HSE06 on r²SCAN geometries gives Si-site-doped SiGe (F-43m) with 3.7×10²⁰ Se atoms per cm³ (1.56% of that sublattice) (non-SOC calculation, atomically ordered alloy, regular array of charge-neutral dopants, local symmetry -43m, undoped lattice constants from r2SCAN) (remark: not checked against measurements; its carriers are neither clearly free nor bound) a theoretical centre of gravity of the impurity band in the band gap above the top of the valence band of 0.81 eV, a theoretical low-energy edge of the impurity band in the forbidden gap, measured from the VB top of 0.45 eV, a theoretical upper edge of the dopant-induced band in the gap with respect to the valence-band maximum of 0.94 eV, an in-gap impurity band filling of 98 %, a weight of the in-gap impurity states on the Se site of 11 % and a weight on the first coordination shell of Se of the impurity band (IB) within the bandgap of 40 %.